Computed values

Calculations on one Ga atom in place of Si at a (4,4) stacking fault (quadruple Shockley type) on the (0001) plane of SiC (No. 186) (4H polytype, Zhdanov notation read towards the Si face, charge state -1) with HSE06 on r2SCAN geometries (VASP) (remark: not checked against measurements; uncertain by about 0.01 eV from the potential step across the fault) yield a segregation energy (on the site nearest the fault plane, negative if bound, from the bulk's hexagonal site, from the side of the polar fault on which the guest's energy is lower) of 0.129 eV. With PBEsol on rescaled r2SCAN geometries (VASP), we obtain for Os_Ru at the (111) intrinsic stacking fault in Ru (No. 225) (remark: not checked against measurements) a ΔE_seg (site adjacent to the fault plane, nearest position, negative = segregation favored) of 0.001 eV.